## LaSeF (space group P63/mmc), Br substitutional on Se
r2SCAN with HSE06 band edges results
E(1+/0) - E_VBM: 2.61 eV
E_CBM - E(1+/0): 0.02 eV

## BaZn2Si2O7 (space group Cmcm), interstitial H
DFT-HSE06 results
E(1+/1-) - E_VBM: 4.15 eV
E_CBM - E(1+/1-): 1.12 eV

## LiTlHPO3 (space group C2), S substitutional on O, site 4c at 0.15 0.56 0.59
r2SCAN+rVV10 with HSE06 band edges results
remark: further charges may be stable
E(1+/0) - E_VBM: 1.22 eV
E_CBM - E(1+/0): 3.92 eV

## SiS2 (space group P21/c), (100) surface, ending in S over S and Si, from the bulk band edges
r2SCAN+rVV10 results
VBM depth below vacuum: 6.75 eV

## In3VO6 (space group R-3), (10-11) surface, ending in O over In and, on the other side, ending in O over In, O and InO2
DFT-r2SCAN results
average surface energy of the two slab faces: 1.20 J m-2
isotropic part of the mean tensile surface stress: 2.6 N/m

## NaPO3 (space group P-1), Na vacancy, site 2i at 0.06 0.25 0.28
r2SCAN with HSE06 band edges results
remark: further charges may be stable
ZPL energy for electron capture by the 0 charge state: 4.96 eV
Franck-Condon shift dFC for capture of an electron by a center of charge 0: 1.56 eV
mean phonon energy of the q → q − 1 electron-capture transition with q = 0: 92 meV
lower bound on the HR factor for electron capture at charge 0: 17.0
classical electron capture barrier for charge state 0: 1.86 eV
PL band maximum ħω_max for radiative capture of a CBM electron in charge state 0: 3.41 eV

## ordered Sn0.25Ge0.75O2 (space group Immm), native O interstitial
r2SCAN with HSE06 band edges results
E(1+/0) - E_VBM: 1.00 eV
E_CBM - E(1+/0): 2.27 eV
E(0/2-) - E_VBM: 3.22 eV
E_CBM - E(0/2-): 0.06 eV

## gallium arsenide (GaAs), complex formed by a Ga-site vacancy and the H interstitial
DFT-HSE06 results
remark: v_Ga–H_i can rearrange into a lower defect; shallow levels aren't counted
upper limit of the stable charge-state range: 0 e
min. stable charge state: -2 e

## α-Al2O3 (space group R-3c), complex formed by a La substitutional on Al and the H interstitial
DFT-HSE06 results
remark: the host may rearrange around La_Al–H_i(+3); shallow levels aren't counted
upper limit of the stable charge-state range: 3 e

## Sm2Ti2O5S2 (space group I4/mmm), Al substitutional on Ti
DFT-HSE06 results
remark: 4f levels left out
E(0/1-) - E_VBM: 0.00 eV
E_CBM - E(0/1-): 1.98 eV

## DyPt2Ge2 (space group P4/nmm), (112) surface, ending in PtGe over Dy2Pt2Ge2
DFT-r2SCAN results
isotropic surface stress f (tensile positive): 1.9 N/m

## AuBe5-type ZrNi5(100) slab (space group F-43m), outermost layer half a layer of Ni, subsurface 2 Ni
DFT-r2SCAN results
magnetic moment within the atomic spheres of the uppermost Ni atoms: 0.74 Bohr magnetons